beta1-trinickel silicide, J ⟂ [100] within the (001) surface plane, single crystal, Fuchs-Sondheimer-type diffuse surfaces with p = 0 by r2SCAN + a Boltzmann size-effect model (remark: not checked against measurements; its bulk resistivity comes from a calculation that missed its lab check) -> line resistivity at 295 K (5 nm CD, aspect ratio 1) 72.0 micro-ohm cm, line resistivity at 295 K (10 nm CD, aspect ratio 1) 54.3 micro-ohm cm, line resistivity at 295 K (20 nm CD, aspect ratio 1) 44.9 micro-ohm cm
CaPd₅ [P6/mmm], J ⟂ [0001] within the (101̄0) surface plane, single crystal, Fuchs-Sondheimer-type diffuse surfaces with p = 0 by r2SCAN + a Boltzmann size-effect model (remark: not checked against measurements; its bulk resistivity comes from a calculation that missed its lab check) -> line resistivity at 295 K (5 nm CD, aspect ratio 1) 43.0 micro-ohm cm, line resistivity at 295 K (10 nm CD, aspect ratio 1) 32.4 micro-ohm cm, line resistivity at 295 K (20 nm CD, aspect ratio 1) 26.9 micro-ohm cm
Heusler AlCu₂Zr [Fm3̄m], no grain boundaries, completely diffuse surface scattering, orientation average by PBEsol + a Boltzmann size-effect model (remark: not checked against measurements; its bulk resistivity comes from a calculation that missed its lab check) -> line resistivity at 295 K (5 nm CD, aspect ratio 1) 41.3 micro-ohm cm, line resistivity at 295 K (10 nm CD, aspect ratio 1) 28.8 micro-ohm cm, line resistivity at 295 K (20 nm CD, aspect ratio 1) 22.8 micro-ohm cm, line resistivity at 295 K (50 nm CD, aspect ratio 1) 19.4 micro-ohm cm
Cu3Al [Pmmn], (101) top surface, current along [010], single crystal with fully diffuse surfaces, with the a axis shorter than b by r2SCAN + a Boltzmann size-effect model (remark: not checked against measurements; its bulk resistivity comes from a calculation that missed its lab check) -> line resistivity at 295 K (5 nm CD, aspect ratio 1) 21.2 micro-ohm cm, line resistivity at 295 K (10 nm CD, aspect ratio 1) 13.5 micro-ohm cm, line resistivity at 295 K (20 nm CD, aspect ratio 1) 9.41 micro-ohm cm
T1-pentamolybdenum trisilicide, no grain boundaries, completely diffuse surface scattering, orientation average by r2SCAN with spin–orbit coupling + a Boltzmann size-effect model (remark: not checked against measurements; its bulk resistivity comes from a calculation that missed its lab check) -> line resistivity at 295 K (5 nm CD, aspect ratio 1) 75.8 micro-ohm cm, line resistivity at 295 K (10 nm CD, aspect ratio 1) 59.3 micro-ohm cm, line resistivity at 295 K (20 nm CD, aspect ratio 1) 51.3 micro-ohm cm, line resistivity at 295 K (50 nm CD, aspect ratio 1) 46.9 micro-ohm cm
L10 PtZn, no grain boundaries, completely diffuse surface scattering, orientation average by PBEsol + a Boltzmann size-effect model (remark: not checked against measurements; its bulk resistivity comes from a calculation that missed its lab check) -> line resistivity at 295 K (5 nm CD, aspect ratio 1) 24.3 micro-ohm cm, line resistivity at 295 K (10 nm CD, aspect ratio 1) 13.9 micro-ohm cm, line resistivity at 295 K (20 nm CD, aspect ratio 1) 8.52 micro-ohm cm, line resistivity at 295 K (50 nm CD, aspect ratio 1) 5.22 micro-ohm cm
rock-salt LuS [Fm-3m], averaged over orientations, single crystal with fully diffuse surfaces by PBEsol + a Boltzmann size-effect model (remark: not checked against measurements; its bulk resistivity comes from a calculation that missed its lab check) -> line resistivity at 295 K (5 nm CD, aspect ratio 1) 37.1 micro-ohm cm, line resistivity at 295 K (10 nm CD, aspect ratio 1) 27.6 micro-ohm cm, line resistivity at 295 K (20 nm CD, aspect ratio 1) 23.1 micro-ohm cm, line resistivity at 295 K (50 nm CD, aspect ratio 1) 20.6 micro-ohm cm
MnP-type NiSi [Pnma], (110) top surface, current along [001], single crystal with fully diffuse surfaces by r2SCAN + a Boltzmann size-effect model (remark: not checked against measurements; its bulk resistivity comes from a calculation that missed its lab check) -> line resistivity at 295 K (5 nm CD, aspect ratio 1) 26.0 micro-ohm cm, line resistivity at 295 K (10 nm CD, aspect ratio 1) 18.4 micro-ohm cm, line resistivity at 295 K (20 nm CD, aspect ratio 1) 14.2 micro-ohm cm
Heusler AlCu₂Hf, no grain boundaries, completely diffuse surface scattering, orientation average by PBEsol + a Boltzmann size-effect model (remark: not checked against measurements; its bulk resistivity comes from a calculation that missed its lab check) -> line resistivity at 295 K (5 nm CD, aspect ratio 1) 36.4 micro-ohm cm, line resistivity at 295 K (10 nm CD, aspect ratio 1) 24.5 micro-ohm cm, line resistivity at 295 K (20 nm CD, aspect ratio 1) 18.5 micro-ohm cm, line resistivity at 295 K (50 nm CD, aspect ratio 1) 15.2 micro-ohm cm
B2 ruthenium monosilicide, single-crystalline, (110) top surface, I ∥ [001], specularity parameter p = 0 at all surfaces by r2SCAN + a Boltzmann size-effect model (remark: not checked against measurements; its bulk resistivity comes from a calculation that missed its lab check) -> line resistivity at 295 K (5 nm CD, aspect ratio 1) 35.6 micro-ohm cm, line resistivity at 295 K (10 nm CD, aspect ratio 1) 20.1 micro-ohm cm, line resistivity at 295 K (20 nm CD, aspect ratio 1) 12.2 micro-ohm cm
InLuPd [P6̄2m], no grain boundaries, completely diffuse surface scattering, orientation average by PBEsol + a Boltzmann size-effect model (remark: not checked against measurements; its bulk resistivity comes from a calculation that missed its lab check) -> line resistivity at 295 K (5 nm CD, aspect ratio 1) 87.1 micro-ohm cm, line resistivity at 295 K (10 nm CD, aspect ratio 1) 66.5 micro-ohm cm, line resistivity at 295 K (20 nm CD, aspect ratio 1) 56.2 micro-ohm cm, line resistivity at 295 K (50 nm CD, aspect ratio 1) 50.3 micro-ohm cm
Heusler ScCu2In [Fm-3m], (001) top surface, current along [110], single crystal with fully diffuse surfaces by r2SCAN + a Boltzmann size-effect model (remark: not checked against measurements; its bulk resistivity comes from a calculation that missed its lab check) -> line resistivity at 295 K (5 nm CD, aspect ratio 1) 45.3 micro-ohm cm, line resistivity at 295 K (10 nm CD, aspect ratio 1) 28.9 micro-ohm cm, line resistivity at 295 K (20 nm CD, aspect ratio 1) 20.9 micro-ohm cm
ε-Cu₃Sn [Pmmn], upper face (111), I along [101̄], single grain, diffuse surfaces (p = 0), lattice parameters with a less than b by r2SCAN + a Boltzmann size-effect model (remark: not checked against measurements; its bulk resistivity comes from a calculation that missed its lab check) -> line resistivity at 295 K (5 nm CD, aspect ratio 1) 28.3 micro-ohm cm, line resistivity at 295 K (10 nm CD, aspect ratio 1) 17.0 micro-ohm cm, line resistivity at 295 K (20 nm CD, aspect ratio 1) 11.4 micro-ohm cm
Pd3In [Pm-3m], (001) top surface, current in that plane and perpendicular to [100], single crystal with fully diffuse surfaces by r2SCAN + a Boltzmann size-effect model (remark: not checked against measurements; its bulk resistivity comes from a calculation that missed its lab check) -> line resistivity at 295 K (5 nm CD, aspect ratio 1) 32.2 micro-ohm cm, line resistivity at 295 K (10 nm CD, aspect ratio 1) 21.4 micro-ohm cm, line resistivity at 295 K (20 nm CD, aspect ratio 1) 15.7 micro-ohm cm
Cu₂La [P6/mmm], no grain boundaries, completely diffuse surface scattering, orientation average by PBEsol + a Boltzmann size-effect model (remark: not checked against measurements; its bulk resistivity comes from a calculation that missed its lab check) -> line resistivity at 295 K (5 nm CD, aspect ratio 1) 41.8 micro-ohm cm, line resistivity at 295 K (10 nm CD, aspect ratio 1) 29.8 micro-ohm cm, line resistivity at 295 K (20 nm CD, aspect ratio 1) 23.9 micro-ohm cm, line resistivity at 295 K (50 nm CD, aspect ratio 1) 20.6 micro-ohm cm
CrB-type tantalum monoboride, single-crystalline, (101) top surface, I ∥ [101̄], specularity parameter p = 0 at all surfaces by r2SCAN + a Boltzmann size-effect model (remark: not checked against measurements; its bulk resistivity comes from a calculation that missed its lab check) -> line resistivity at 295 K (5 nm CD, aspect ratio 1) 40.1 micro-ohm cm, line resistivity at 295 K (10 nm CD, aspect ratio 1) 25.1 micro-ohm cm, line resistivity at 295 K (20 nm CD, aspect ratio 1) 17.3 micro-ohm cm
RuSb [Pnma], J ⟂ [100] within the (011) surface plane, single crystal, Fuchs-Sondheimer-type diffuse surfaces with p = 0 by r2SCAN + a Boltzmann size-effect model (remark: not checked against measurements; its bulk resistivity comes from a calculation that missed its lab check) -> line resistivity at 295 K (5 nm CD, aspect ratio 1) 92.0 micro-ohm cm, line resistivity at 295 K (10 nm CD, aspect ratio 1) 76.4 micro-ohm cm, line resistivity at 295 K (20 nm CD, aspect ratio 1) 69.2 micro-ohm cm
Heusler AlHfNi₂, J ⟂ [11̄0] within the (110) surface plane, single crystal, Fuchs-Sondheimer-type diffuse surfaces with p = 0 by r2SCAN + a Boltzmann size-effect model (remark: not checked against measurements; its bulk resistivity comes from a calculation that missed its lab check) -> line resistivity at 295 K (5 nm CD, aspect ratio 1) 47.9 micro-ohm cm, line resistivity at 295 K (10 nm CD, aspect ratio 1) 43.4 micro-ohm cm, line resistivity at 295 K (20 nm CD, aspect ratio 1) 41.0 micro-ohm cm
LaNi₂Si [R3̄m], J ⟂ [1̄21̄0] within the (101̄1) surface plane, single crystal, Fuchs-Sondheimer-type diffuse surfaces with p = 0 by r2SCAN + a Boltzmann size-effect model (remark: not checked against measurements; its bulk resistivity comes from a calculation that missed its lab check) -> line resistivity at 295 K (5 nm CD, aspect ratio 1) 92.9 micro-ohm cm, line resistivity at 295 K (10 nm CD, aspect ratio 1) 69.5 micro-ohm cm, line resistivity at 295 K (20 nm CD, aspect ratio 1) 56.9 micro-ohm cm
NbPd₂ [Immm], single-crystalline, (111) top surface, I ∥ [11̄0], specularity parameter p = 0 at all surfaces by r2SCAN + a Boltzmann size-effect model (remark: not checked against measurements; its bulk resistivity comes from a calculation that missed its lab check) -> line resistivity at 295 K (5 nm CD, aspect ratio 1) 24.5 micro-ohm cm, line resistivity at 295 K (10 nm CD, aspect ratio 1) 17.4 micro-ohm cm, line resistivity at 295 K (20 nm CD, aspect ratio 1) 13.8 micro-ohm cm
Ga₂IrLi [Fm3̄m], no grain boundaries, completely diffuse surface scattering, orientation average by RPBE + a Boltzmann size-effect model (remark: not checked against measurements; its bulk resistivity comes from a calculation that missed its lab check) -> line resistivity at 295 K (5 nm CD, aspect ratio 1) 36.0 micro-ohm cm, line resistivity at 295 K (10 nm CD, aspect ratio 1) 27.7 micro-ohm cm, line resistivity at 295 K (20 nm CD, aspect ratio 1) 23.7 micro-ohm cm, line resistivity at 295 K (50 nm CD, aspect ratio 1) 21.4 micro-ohm cm
dizirconium silicide [I4/mcm], single-crystalline, (110) top surface, I ∥ [001], specularity parameter p = 0 at all surfaces by r2SCAN + a Boltzmann size-effect model (remark: not checked against measurements; its bulk resistivity comes from a calculation that missed its lab check) -> line resistivity at 295 K (5 nm CD, aspect ratio 1) 23.6 micro-ohm cm, line resistivity at 295 K (10 nm CD, aspect ratio 1) 17.7 micro-ohm cm, line resistivity at 295 K (20 nm CD, aspect ratio 1) 14.6 micro-ohm cm
ε1-Cu3Ge [Pmmn], averaged over orientations, single crystal with fully diffuse surfaces, with the a axis shorter than b by r2SCAN + a Boltzmann size-effect model (remark: not checked against measurements; its bulk resistivity comes from a calculation that missed its lab check) -> line resistivity at 295 K (5 nm CD, aspect ratio 1) 26.6 micro-ohm cm, line resistivity at 295 K (10 nm CD, aspect ratio 1) 17.0 micro-ohm cm, line resistivity at 295 K (20 nm CD, aspect ratio 1) 12.1 micro-ohm cm, line resistivity at 295 K (50 nm CD, aspect ratio 1) 9.29 micro-ohm cm
In₂LiPd [Fm3̄m], no grain boundaries, completely diffuse surface scattering, orientation average by RPBE + a Boltzmann size-effect model (remark: not checked against measurements; its bulk resistivity comes from a calculation that missed its lab check) -> line resistivity at 295 K (5 nm CD, aspect ratio 1) 33.7 micro-ohm cm, line resistivity at 295 K (10 nm CD, aspect ratio 1) 21.9 micro-ohm cm, line resistivity at 295 K (20 nm CD, aspect ratio 1) 16.0 micro-ohm cm, line resistivity at 295 K (50 nm CD, aspect ratio 1) 12.5 micro-ohm cm
L12 Ir₃Ta [Pm3̄m], no grain boundaries, completely diffuse surface scattering, orientation average by r2SCAN with spin–orbit coupling + a Boltzmann size-effect model (remark: not checked against measurements; its bulk resistivity comes from a calculation that missed its lab check) -> line resistivity at 295 K (5 nm CD, aspect ratio 1) 37.5 micro-ohm cm, line resistivity at 295 K (10 nm CD, aspect ratio 1) 23.5 micro-ohm cm, line resistivity at 295 K (20 nm CD, aspect ratio 1) 16.4 micro-ohm cm, line resistivity at 295 K (50 nm CD, aspect ratio 1) 12.0 micro-ohm cm
niobium tin carbide MAX phase, no grain boundaries, completely diffuse surface scattering, orientation average by r2SCAN with spin–orbit coupling + a Boltzmann size-effect model (remark: not checked against measurements; its bulk resistivity comes from a calculation that missed its lab check) -> line resistivity at 295 K (5 nm CD, aspect ratio 1) 46.4 micro-ohm cm, line resistivity at 295 K (10 nm CD, aspect ratio 1) 33.0 micro-ohm cm, line resistivity at 295 K (20 nm CD, aspect ratio 1) 26.4 micro-ohm cm, line resistivity at 295 K (50 nm CD, aspect ratio 1) 22.6 micro-ohm cm
half-Heusler MgPdSb [F4̄3m], single-crystalline, (001) top surface, I ∥ [110], specularity parameter p = 0 at all surfaces by r2SCAN + a Boltzmann size-effect model (remark: not checked against measurements; its bulk resistivity comes from a calculation that missed its lab check) -> line resistivity at 295 K (5 nm CD, aspect ratio 1) 34.7 micro-ohm cm, line resistivity at 295 K (10 nm CD, aspect ratio 1) 22.0 micro-ohm cm, line resistivity at 295 K (20 nm CD, aspect ratio 1) 15.7 micro-ohm cm
Au₂Be [I4/mmm], no grain boundaries, completely diffuse surface scattering, orientation average by PBEsol + a Boltzmann size-effect model (remark: not checked against measurements; its bulk resistivity comes from a calculation that missed its lab check) -> line resistivity at 295 K (5 nm CD, aspect ratio 1) 23.6 micro-ohm cm, line resistivity at 295 K (10 nm CD, aspect ratio 1) 15.1 micro-ohm cm, line resistivity at 295 K (20 nm CD, aspect ratio 1) 10.8 micro-ohm cm, line resistivity at 295 K (50 nm CD, aspect ratio 1) 8.26 micro-ohm cm
LuOs₂Si₂ [I4/mmm], no grain boundaries, completely diffuse surface scattering, orientation average by r2SCAN with spin–orbit coupling + a Boltzmann size-effect model (remark: not checked against measurements; its bulk resistivity comes from a calculation that missed its lab check) -> line resistivity at 295 K (5 nm CD, aspect ratio 1) 50.3 micro-ohm cm, line resistivity at 295 K (10 nm CD, aspect ratio 1) 37.4 micro-ohm cm, line resistivity at 295 K (20 nm CD, aspect ratio 1) 31.1 micro-ohm cm, line resistivity at 295 K (50 nm CD, aspect ratio 1) 27.6 micro-ohm cm
titanium monoboride [Pnma], J ⟂ [001] within the (010) surface plane, single crystal, Fuchs-Sondheimer-type diffuse surfaces with p = 0 by r2SCAN + a Boltzmann size-effect model (remark: not checked against measurements; its bulk resistivity comes from a calculation that missed its lab check) -> line resistivity at 295 K (5 nm CD, aspect ratio 1) 68.6 micro-ohm cm, line resistivity at 295 K (10 nm CD, aspect ratio 1) 46.5 micro-ohm cm, line resistivity at 295 K (20 nm CD, aspect ratio 1) 35.6 micro-ohm cm
Mg₂Rh [I4/mmm], single-crystalline, (111) top surface, I ∥ [11̄0], specularity parameter p = 0 at all surfaces by r2SCAN + a Boltzmann size-effect model (remark: not checked against measurements; its bulk resistivity comes from a calculation that missed its lab check) -> line resistivity at 295 K (5 nm CD, aspect ratio 1) 34.1 micro-ohm cm, line resistivity at 295 K (10 nm CD, aspect ratio 1) 20.4 micro-ohm cm, line resistivity at 295 K (20 nm CD, aspect ratio 1) 13.5 micro-ohm cm
AgAlLi₂ [F4̄3m], J ⟂ [101̄] within the (111) surface plane, single crystal, Fuchs-Sondheimer-type diffuse surfaces with p = 0 by r2SCAN + a Boltzmann size-effect model (remark: not checked against measurements; its bulk resistivity comes from a calculation that missed its lab check) -> line resistivity at 295 K (5 nm CD, aspect ratio 1) 23.4 micro-ohm cm, line resistivity at 295 K (10 nm CD, aspect ratio 1) 14.9 micro-ohm cm, line resistivity at 295 K (20 nm CD, aspect ratio 1) 10.6 micro-ohm cm